r²SCAN predicts that rhombohedral Be<sub>3</sub>ScO<sub>6</sub>B in R3 has an elastic shear modulus of 91.6 GPa and a modulus of elasticity in tension of 229 GPa. r²SCAN predicts that hexagonal Al<sub>3</sub>AgNi<sub>2</sub>Sc<sub>3</sub> in P-62m has an elastic shear modulus of 51 GPa and a modulus of elasticity in tension of 132 GPa. r²SCAN gives stannite copper magnesium tin selenide an elastic shear modulus of 22 GPa and a modulus of elasticity in tension of 59 GPa. GGA-PBE predicts that trigonal CrNdB<sub>2</sub>S in P3m1 has an elastic shear modulus of 88 GPa and a modulus of elasticity in tension of 216 GPa. r²SCAN predicts that trigonal WAcLuO<sub>6</sub> in P-31c has an elastic shear modulus of 51 GPa and a modulus of elasticity in tension of 134 GPa. GGA-PBE predicts that monoclinic Re<sub>2</sub>Ru<sub>2</sub>Ni<sub>3</sub>O<sub>12</sub> in C2/m has an elastic shear modulus of 96 GPa and a modulus of elasticity in tension of 253 GPa. r²SCAN predicts that NbZn in P4/mmm has an elastic shear modulus of 75 GPa and a modulus of elasticity in tension of 194 GPa. r2SCAN+rVV10 predicts that orthorhombic Au<sub>2</sub>HgGeTe<sub>4</sub> in I222 has an elastic shear modulus of 14 GPa and a modulus of elasticity in tension of 34 GPa. r²SCAN gives orthorhombic CoCeSi<sub>2</sub> in Cmcm an elastic shear modulus of 72.5 GPa and a modulus of elasticity in tension of 184 GPa. r2SCAN+rVV10 gives orthorhombic ReCs<sub>3</sub>O<sub>5</sub> in Cmcm an elastic shear modulus of 17 GPa and a modulus of elasticity in tension of 44 GPa. r2SCAN+rVV10 gives Tl2CdSnTe4 in I-42m an elastic shear modulus of 15 GPa and a modulus of elasticity in tension of 38 GPa. r²SCAN gives orthorhombic Cd<sub>2</sub>PdCa in Cmcm an elastic shear modulus of 21 GPa and a modulus of elasticity in tension of 57 GPa. r²SCAN predicts that monoclinic Rh<sub>2</sub>B<sub>3</sub> in C2/m (ISPIN = 1) has an elastic shear modulus of 82 GPa and a modulus of elasticity in tension of 217 GPa. r²SCAN gives cubic cesium sodium bismuth chloride (Cs<sub>2</sub>NaBiCl<sub>6</sub>) in Fm-3m an elastic shear modulus of 12 GPa and a modulus of elasticity in tension of 29 GPa. r²SCAN predicts that rhombohedral Ga<sub>2</sub>RuNi<sub>3</sub>Mn<sub>2</sub> in R3m has an elastic shear modulus of 79 GPa and a modulus of elasticity in tension of 205 GPa. r2SCAN+rVV10 gives orthorhombic dithorium oxide phosphate (Th<sub>2</sub>O(PO<sub>4</sub>)<sub>2</sub>) in Cmce an elastic shear modulus of 36 GPa and a modulus of elasticity in tension of 99 GPa. In the lab, YB6 (Pm-3m) shows a Young's modulus of 383 GPa. GGA-PBE gives cubic yttrium hexaboride (YB<sub>6</sub>) in Pm-3m an elastic shear modulus of 77.9 GPa and a modulus of elasticity in tension of 203 GPa. r²SCAN gives hexagonal CuMg<sub>3</sub>Y<sub>3</sub>Si<sub>2</sub> in P-62m an elastic shear modulus of 56 GPa and a modulus of elasticity in tension of 133 GPa. GGA-PBE predicts that NiIr in I41/amd has an elastic shear modulus of 133 GPa and a modulus of elasticity in tension of 344 GPa. r²SCAN gives V3Ni3BeSi2 in P-62m an elastic shear modulus of 110 GPa and a modulus of elasticity in tension of 274 GPa. r²SCAN gives orthorhombic V<sub>2</sub>TiB<sub>2</sub> in Pmc2<sub>1</sub> an elastic shear modulus of 188 GPa and a modulus of elasticity in tension of 446 GPa. r2SCAN+rVV10 gives orthorhombic PtTl<sub>2</sub>S<sub>2</sub> in Pbam an elastic shear modulus of 11 GPa and a modulus of elasticity in tension of 30 GPa. GGA-PBE gives cubic Ir<sub>2</sub>La in Fd-3m an elastic shear modulus of 65.8 GPa and a modulus of elasticity in tension of 175 GPa. r²SCAN predicts that orthorhombic CdLi<sub>4</sub>N<sub>2</sub> in Immm has an elastic shear modulus of 22 GPa and a modulus of elasticity in tension of 57 GPa. r2SCAN+rVV10 gives orthorhombic CaBaGe in Pnma an elastic shear modulus of 20 GPa and a modulus of elasticity in tension of 51 GPa. GGA-PBE gives cubic RuP<sub>3</sub> in Im-3 an elastic shear modulus of 61 GPa and a modulus of elasticity in tension of 161 GPa. r²SCAN predicts that orthorhombic CoWSi in Ama2 has an elastic shear modulus of 186 GPa and a modulus of elasticity in tension of 464 GPa. r2SCAN+U predicts that CrIrO4 in Cmmm has an elastic shear modulus of 113 GPa and a modulus of elasticity in tension of 293 GPa. r²SCAN gives tetragonal RhPt<sub>2</sub>Si in P4/mmm (ISPIN = 1) an elastic shear modulus of 112 GPa and a modulus of elasticity in tension of 294 GPa. r²SCAN predicts that orthorhombic PdZrP in Pnma has an elastic shear modulus of 73 GPa and a modulus of elasticity in tension of 192 GPa. GGA-PBE predicts that cubic MoNbTi<sub>2</sub> in Fm-3m has an elastic shear modulus of 9 GPa and a modulus of elasticity in tension of 25 GPa. r²SCAN predicts that Eu3ZnN in Pm-3m has an elastic shear modulus of 24.3 GPa and a modulus of elasticity in tension of 62 GPa.